NaSr2OsO6 (space group P21/c, monoclinic) by DFT (r2SCAN) → zz component of the Os electric-field-gradient tensor in its principal axis system 19.7 ×10²¹ V/m², EFG asymmetry parameter η at the Os site 0.28, magnitude of CQ(Os) 409 MHz, frequency of the uppermost Os NQR line 207 MHz
RhIr2Te6 (space group C2/m, monoclinic) by DFT (r2SCAN) → zz component of the Ir electric-field-gradient tensor in its principal axis system -10.4 ×10²¹ V/m², EFG asymmetry parameter η at the Ir site 0.67, magnitude of CQ(Ir) 205 MHz, frequency of the uppermost Ir NQR line 110 MHz
Co3Ir2 (space group C2/m) by DFT (r2SCAN) → zz component of the Ir electric-field-gradient tensor in its principal axis system -3.97 ×10²¹ V/m², EFG asymmetry parameter η at the Ir site 0.66, magnitude of CQ(Ir) 78.4 MHz, frequency of the uppermost Ir NQR line 41.9 MHz
Mg8IrAu2 (space group C2/m) by DFT (r2SCAN) → zz component of the Ir electric-field-gradient tensor in its principal axis system -7.41 ×10²¹ V/m², EFG asymmetry parameter η at the Ir site 0.33, magnitude of CQ(Ir) 146 MHz, frequency of the uppermost Ir NQR line 74.4 MHz, zz component of the Au electric-field-gradient tensor in its principal axis system 12.7 ×10²¹ V/m², EFG asymmetry parameter η at the Au site 0.55
MgHfIrPt (space group I-4m2) by DFT (r2SCAN) → zz component of the Pt electric-field-gradient tensor in its principal axis system 7.30 ×10²¹ V/m², EFG asymmetry parameter η at the Pt site 0.00
AcRuIrGe2 (space group I-4m2, tetragonal) by DFT (r2SCAN) → zz component of the Ir electric-field-gradient tensor in its principal axis system 6.52 ×10²¹ V/m², EFG asymmetry parameter η at the Ir site 0.00, magnitude of CQ(Ir) 129 MHz, frequency of the uppermost Ir NQR line 64.3 MHz
KF5 (space group P-1, triclinic) by DFT (r2SCAN) → zz component of the K electric-field-gradient tensor in its principal axis system -2.00 ×10²¹ V/m², EFG asymmetry parameter η at the K site 0.53, magnitude of CQ(K) 2.91 MHz, frequency of the uppermost K NQR line 1.53 MHz
V5Ni4Pt (space group P4/mmm, tetragonal) by DFT (r2SCAN) → zz component of the Pt electric-field-gradient tensor in its principal axis system 7.44 ×10²¹ V/m², EFG asymmetry parameter η at the Pt site 0.00
NaAuSn (space group Pnma, orthorhombic) by DFT (r2SCAN) → zz component of the Au electric-field-gradient tensor in its principal axis system 18.5 ×10²¹ V/m², EFG asymmetry parameter η at the Au site 0.19
SrAuSn4 (space group Cmcm, orthorhombic) by DFT (r2SCAN) → zz component of the Au electric-field-gradient tensor in its principal axis system 3.83 ×10²¹ V/m², EFG asymmetry parameter η at the Au site 0.56
Sc5IrAu4 (space group P4/mmm) by DFT (r2SCAN) → zz component of the Ir electric-field-gradient tensor in its principal axis system -1.97 ×10²¹ V/m², EFG asymmetry parameter η at the Ir site 0.00, magnitude of CQ(Ir) 38.8 MHz, frequency of the uppermost Ir NQR line 19.4 MHz
AuSbAs2 (space group C2/m, monoclinic) by DFT (r2SCAN) → zz component of the Au electric-field-gradient tensor in its principal axis system 13.9 ×10²¹ V/m², EFG asymmetry parameter η at the Au site 0.68, magnitude of CQ(Au) 184 MHz, frequency of the uppermost Au NQR line 98.7 MHz
Hf2AuP (space group R-3m, rhombohedral) by DFT (r2SCAN) → zz component of the Hf electric-field-gradient tensor in its principal axis system 4.52 ×10²¹ V/m², magnitude of CQ(Hf) 368 MHz, frequency of the uppermost Hf NQR line 78.9 MHz, zz component of the Au electric-field-gradient tensor in its principal axis system -36.1 ×10²¹ V/m², EFG asymmetry parameter η at the Au site 0.00
Rb2HgZr3O8 (space group R3m, rhombohedral) by DFT (r2SCAN) → zz component of the Hg electric-field-gradient tensor in its principal axis system 65.5 ×10²¹ V/m², EFG asymmetry parameter η at the Hg site 0.00, magnitude of CQ(Hg) 613 MHz, frequency of the uppermost Hg NQR line 306 MHz
Ti4Ir2Cu3 (space group P-3m1, trigonal) by DFT (r2SCAN) → zz component of the Ir electric-field-gradient tensor in its principal axis system 6.24 ×10²¹ V/m², EFG asymmetry parameter η at the Ir site 0.07, magnitude of CQ(Ir) 123 MHz, frequency of the uppermost Ir NQR line 61.6 MHz
TaCrIr2 (space group P4/mmm) by DFT (r2SCAN) → zz component of the Ir electric-field-gradient tensor in its principal axis system 4.73 ×10²¹ V/m², EFG asymmetry parameter η at the Ir site 0.74, magnitude of CQ(Ir) 93.3 MHz, frequency of the uppermost Ir NQR line 50.7 MHz